[HSE06] Ba6CaAu in I4/mmm: calculated band gap = 0.00 eV